Calculated properties

According to r²SCAN, SrCu₃Zn₂ (P6/mmm) (in the SrRh₃Zn₂ lattice) has an intrinsic resistivity at 300 K of 9.3 μΩ·cm.